## orthorhombic LiScBaSSe₂ (Cmcm)
SevenNet-l3i5+D3(BJ) (machine-learned potential) results
formation energy: -1.89 eV per atom

## orthorhombic InScY₂N₄ (Fmmm)
vdW-DF3-opt1 results
remark: doubtful: it includes the strain energy of another functional's geometry
ΔE relative to the Pmmm configuration: -17.39 meV/atom

## tetragonal Ti₂ZrPb₃O₉ (P4/mmm), at 1.5 GPa
r²SCAN results
lattice parameter a: 4.023 Å
lattice parameter c: 11.95 Å
D_calc: 8.175 g/cm^3
mean nearest-neighbour (NN) spacing: 2.131 Å
minimum first-shell distance around Zr: 2.012 Å
first-shell Zr bond distance (max.): 2.127 Å

## Na2ZnSnSe4 (I-42m), at 2 GPa
GW (G0W0@r2SCAN) results
theoretical E_gap: 2.86 eV

## Mg3La3Pt2Zn (P-62m)
PET-OMat-S (machine-learned potential) results
elastic modulus C44: 29.46 GPa
polycrystalline Poisson's ratio ν (Hill average): 0.320
isotropic aggregate VP: 3.502 km/s
shear sound speed (polycrystalline): 1.800 km/s
Debye temperature from elastic wave velocities: 207.3 K

## tetragonal Ge₇Si (P4̄m2)
GGA-PBEsol results
formation energy: 0.01 eV per atom

## cubic InPtMn₂ (F4̄3m)
PBEsol+DMFT results
theoretical E_gap: 0.00 eV

## hexagonal carborundum (P6₃/mmc)
r2SCAN+rVV10 results
theoretical minimum direct band gap: 1.367 eV
experiment: SiC (cubic, F-43m): smallest direct gap 6.0 eV (300 K)

## orthorhombic Ga₂In₂YAs₅ (Immm)
r²SCAN results
formation energy: -0.35 eV per atom

## BeCd5S4Te2 (P3m1)
r²SCAN results
D_calc: 4.985 g/cm^3
mean nearest-neighbour (NN) spacing: 2.505 Å
lattice parameter a: 4.205 Å
lattice parameter c: 20.77 Å
mean Be-site bond distance (CN = 4): 2.442 Å

## CaFeIrGe2 (F222), F222 order
PET-OMat-S (machine-learned potential) results
shear sound speed (polycrystalline): 2.577 km/s
Debye temperature from elastic wave velocities: 328.7 K

## wurtzite cadmium monoxide, starting prototype: wurtzite
GGA-PBEsol results
elastic modulus C44: 17.67 GPa
polycrystalline Poisson's ratio ν (Hill average): 0.426
isotropic aggregate VP: 4.352 km/s
shear sound speed (polycrystalline): 1.565 km/s
Debye temperature from elastic wave velocities: 208.7 K
experiment: CdO (cubic, Fm-3m): Debye temperature 415 K

## tetragonal Ni₄Ta₃ (I4/mmm), (110) plane strained biaxially by +1.6%
r²SCAN results
strain component in the direction normal to (110): -1.208 %

## trigonal In₆P₃NSb₂ (P3m1)
GGA-PBEsol results
reflectance at 589 nm: 36.78 %
n at 589 nm: 3.715
589 nm extinction coefficient: 1.128
n at 193 nm: 1.035
193 nm extinction coefficient: 2.196

## monoclinic CsPF₄ (C2)
PET-MAD-S 1.6 (machine-learned potential) results
lowest zone-centre optic mode frequency (negative when imaginary): 62.50 cm⁻¹

## orthorhombic Bi₂Ca₄SrO₂ (Pmm2)
HSE06 results
theoretical minimum direct band gap: 1.193 eV

## MnPt2Li (Fm-3m)
GGA-PBEsol results
remark: not the ground state
atomic volume: 13.4 Å³ per atom

## monoclinic CaO₆I₂ (C2/c)
r2SCAN+rVV10 results
formation energy: -1.24 eV per atom
experiment: CaO6I2 (P21/c): formation enthalpy -239.6 kcal/mol (298 K)

## hexagonal Fe₅Sc (P6/mmm)
MACE-MPA-0 (machine-learned potential) results
lowest zone-centre optic mode frequency (negative when imaginary): 118.5 cm⁻¹

## rhombohedral InCaAsSe (R3m)
r²SCAN results
elastic modulus C33: 77.11 GPa
elastic modulus C44: 0.76 GPa
polycrystalline Poisson's ratio ν (Hill average): 0.425

## trigonal AlMnCu₂O₄ (P3̄m1)
PBEsol+DMFT results
maximum long-time d-shell magnetic moment in the paramagnetic phase: 3.885 μ_B
largest instantaneous d-electron local moment: 3.969 μ_B

## CoV3P4 (Pm)
HSE06 results
formation energy: -0.75 eV per atom

## triclinic C₄H₈N₂O₂Se (P1̄), at 3 GPa
HSE06+D3 results
remark: doubtful
electron effective mass m*: 2.67 m_0

## monoclinic ZrHf₃S₈ (P2/m)
r2SCAN50 results
theoretical E_gap: 4.20 eV